Formula	Space group	System	Method	Remark	Surface energy γ [J/m²]	observed
Sr3CrN3 (0001) surface	#176	10.4 Å film	PET-OMat-S (machine-learned potential)	-	0.5	-
CdHgSSe (11-20) surface	#160	8.5 Å film	PBEsol	-	0.3	-
beta-Li5AlO4 (010) surface	-	9.6 Å film	r2SCAN	-	1.1	-
PtSn4 (001) surface	#68	6.4 Å film	r2SCAN	-	0.6	-
NbSi3C4 (11-20) surface	#160	4.7 Å film	PBEsol	-	2.5	-
InAl2P2As (11-20) surface	#156	4.0 Å film	PBEsol	-	0.7	-
CaMg (11-20) surface	#166	7.4 Å film	PET-OMat-S (machine-learned potential)	-	0.4	-
PdIn2 (010) surface	#139	3.7 Å film	PBEsol	-	0.8	-
Bi4PO4Cl	C2/m	(010) surface, 7.7 Å film	PBEsol	-	0.6	-
hcp Pb (0001) surface	-	11.7 Å film	EAM (force field)	-	0.3	Pb (Fm-3m): mean surface energy 0.56 J/m² (generally measured just below the melting point)
η-AuSn4 (001) surface	#68	13.0 Å film	SevenNet-l3i5 (machine-learned potential)	-	0.3	-
Mg2SSe (11-20) surface	#160	10.3 Å film	PBEsol+D3(BJ)	doubtful: it includes the strain energy of another functional's geometry	0.8	-